First-principles data

| crystal | symmetry | system | theory | remark | formation energy [eV/atom] | experiment |
|---|---|---|---|---|---|---|
| ordered Mg0.2Cd0.8Se0.4Te0.6 | R3m | - | optB86b-vdW | doubtful: it includes the strain energy of another functional's geometry | -0.53 | - |
| BiBr4Cl2InRb2 | P1 | - | r2SCAN meta-GGA | - | -1.47 | - |
| orthorhombic strontium stannate | Pnma | - | HSE06 hybrid DFT | - | -2.27 | - |
| Ag5Lu | C2/m | - | PET-OMAD-S (machine-learned potential) | doubtful: it relaxed to a cell whose proportions differ from the given one's by over 8% | -0.10 | - |
| BaSrGe2 | Pmc21 | - | HSE06 hybrid DFT | doubtful: it includes the strain energy of another functional's geometry | -0.63 | - |
| ordered GaTe0.25Se0.5S0.25 | P2/m | - | r2SCAN+D3(BJ) | - | -0.62 | - |
| BaBi2O5Sr | Pnma | - | r2SCAN meta-GGA | - | -2.14 | - |
| AgPt4 | C2/m | - | DFT-LDA | doubtful: it includes the strain energy of another functional's geometry | 0.04 | - |
| K4I3Cl | Pm-3m | - | r2SCAN meta-GGA | - | -1.89 | - |
| ClI2InPb | Cmcm | 2D sheet, 1 layer | SOGGA | doubtful: it includes the strain energy of another functional's geometry | -0.70 | - |
| ordered PbSnSe0.5Te0.25S1.25 | Pm | - | r2SCAN meta-GGA | doubtful: it includes the strain energy of another functional's geometry | -0.49 | - |
| Au8V | I4/mmm | - | MACE-MPA-0 (machine-learned potential) | not the ground state | 0.02 | - |
| Mg2Au3AgHg3 | Cm | - | WC | doubtful: it includes the strain energy of another functional's geometry | -0.42 | - |
| Mo2Sb3 | C2/m | - | r2SCAN+SOC | doubtful: it includes the strain energy of another functional's geometry | 0.02 | - |
| IrMg6Zn | I4/mmm | - | DFT-LDA | - | -0.14 | - |
| Ba2CoGa4Ni | P-1 | - | r2SCAN meta-GGA | - | -0.36 | - |
| C2CrNb2W | P4mm | - | DFT-LDA | doubtful: it includes the strain energy of another functional's geometry | -0.42 | - |
| GaLaPd4 | Cmmm | - | r2SCAN+D3(BJ)-ATM | - | -0.84 | - |
| gasparite-(La) (lanthanum arsenate) | - | - | MACE-MPA-0 (machine-learned potential) | - | -2.55 | formation enthalpy = -1556.9 kJ/mol (298 K) |
| NiRu4V3 | I4/mmm | - | r2SCAN meta-GGA | - | -0.26 | - |
| BCuSc | Cmcm | - | HSE06 hybrid DFT | doubtful: it includes the strain energy of another functional's geometry | -0.52 | - |
| BaO6Ru2 | Pbam | - | r2SCAN meta-GGA | - | -1.55 | - |
| Ti8CoNi3 | C2/m | - | DFT (PBEsol) | doubtful: it relaxed to a cell whose proportions differ from the given one's by over 8% | -0.31 | - |
| As2Cs2In2O | C2/m | - | DFT-LDA | doubtful: it includes the strain energy of another functional's geometry | -0.85 | - |